Compound	Space group	Functional	Bulk modulus B [GPa]
Zr2WSi2	P4/mbm	PET-OMat-S (machine-learned potential)	164